Formula & Symmetry & Case & Method & Remark & Result \\
\hline
CaIn4Bi2 & C2/m & - & BLYP & - & density of states N(E) averaged over approximately E_F ± 0.4 eV 0.487 states/eV per atom \\
Tl₂PbCl₆ & P3̄m1, #164 & - & GGA-PBEsol & - & average electron effective mass 0.56 m0 \\
TaPt & P4/nmm, #129 & - & RPA@r2SCAN & - & E − E(P4/mmm) 8.25 meV atom⁻¹ \\
Zr₂MoPd & P4/mmm, #123 & - & PET-MAD-S 1.6 (machine-learned potential) & - & bulk modulus 120 GPa \\
ZnCd₂Se₃ & Cc, #9 & - & r2SCAN meta-GGA & doubtful & total (electronic + ionic) dielectric constant 10.0 \\
NbCdI₄ & C2/m, #12 & on the lattice of VCdI4 & optB88-vdW & - & density of states N(E) averaged over approximately E_F ± 0.2 eV 1.075 states/eV per atom \\
NiCu3Al2 & P-3m1 & - & PET-OMat-S (machine-learned potential) & - & E_f -0.05 eV per atom \\
Ba2SrCaO8 & Immm & - & GGA-PBEsol & - & V/N 14.6 Å3/atom \\